Calculated properties

Q: What does DFT (r2SCAN) give for single hydrogen atom at an oxygen vacancy site in amorphous In-Ga-Zn oxide, cation ratio In:Ga:Zn = 2:1:2 (charge -1, with H bonded to In at 1.87 Å, Zn at 1.93 Å, and 2.58 Å from the nearest O) (remark: a learned potential made the glass; this method's wavenumbers just missed their lab check)?
A: The highest harmonic wavenumber of H is 1314 cm-1 and the Bader charge of H is -0.45 e.

Q: What does DFT (r2SCAN) give for interstitial H in a-InGaZnO₄ cooled at a rate of 270 K ps⁻¹ (charge -1, with H bonded to Ga at 1.72 Å, In at 1.97 Å, and 2.45 Å from the nearest O) (remark: a learned potential made the glass; this method's wavenumbers just missed their lab check)?
A: The highest harmonic wavenumber of H is 1574 cm-1 and the Bader charge of H is -0.49 e.

Task: estimate the DFT (r2SCAN) result for interstitial H in amorphous In-Ga-Sn-Zn oxide (In:Ga:Sn:Zn = 2:1:1:2) (charge -1, with H bonded to Ga at 1.59 Å, Sn at 1.91 Å, and 2.28 Å from the nearest O) (remark: a learned potential made the glass; this method's wavenumbers just missed their lab check).
Answer: highest harmonic wavenumber of H 2028 cm-1 and Bader charge of H -0.48 e

Task: estimate the DFT (r2SCAN) result for single hydrogen atom at an oxygen vacancy site in amorphous In-Ga-Zn oxide, cation ratio In:Ga:Zn = 3:1:1 (charge -1, with H bonded to Zn at 1.70 Å, In at 1.85 Å, and 2.36 Å from the nearest O) (remark: a learned potential made the glass; this method's wavenumbers just missed their lab check).
Answer: highest harmonic wavenumber of H 1715 cm-1 and Bader charge of H -0.42 e